Computed values

hybrid DFT (HSE06) run on monoclinic HfO2, complex of an oxygen vacancy and a hydrogen interstitial defect, on the O site with 4 Hf neighbours at a mean 2.20 Å, net spin 0 μB at charge -1 and 1 μB at charge -2 (remark: such energies were too low in their lab check) finished: vertical excitation energy from the defect level to the CBM, initial charge state -2 = 1.05 eV
hybrid DFT (HSE06) run on monoclinic Ga2O3, arsenic-for-gallium substitution, on the Ga site with 4 O neighbours at a mean 1.84 Å, net spin 0 μB at charge +2 and 1 μB at charge +1 (remark: one charge is never the lowest (negative U); such energies were too low in their lab check) finished: vertical excitation energy from the defect level to the CBM, initial charge state +1 = 2.74 eV